According to LAK on r2SCAN geometries, a Ga atom (neighbours O at 1.80, 1.81 and 1.94 Å; nearest metal Zn at 2.89 Å; 1.78 Å from the defect) with the most spin in its sphere at an O vacancy holding one H (charge 0; as H on metal; the missing O was bonded to 2 Ga and 1 Zn; nearest metals Ga at 1.7 Å, Ga at 1.8 Å, Zn at 2.0 Å, Zn at 3.8 Å and In at 3.8 Å) in amorphous InGaZnO4 (remark: a learned potential made the glass; it may ionize in a larger cell; this form is never the stable one in HSE06) has a s-channel spin population in the atom's projector augmented-wave sphere of 0.115 electrons, a spin-up minus spin-down p occupancy of the atom's PAW sphere of 0.115 electrons and a d contribution to the atomic spin moment inside the PAW sphere of 0.005 electrons.